Computed values

According to r²SCAN+rVV10, Mo(CO)6 adsorbed on bare monoclinic ZrO2(-111) (coverage 0.75 per nm², intact) has a shortest bond length between an O atom of the adsorbate and an Zr atom of the surface of 2.20 Å, a shortest bond length between an C atom of the adsorbate and an O atom of the surface of 1.32 Å, a largest change in Mo–C bond distance upon adsorption of 0.164 Å and a largest change in C–O bond distance upon adsorption of 0.133 Å.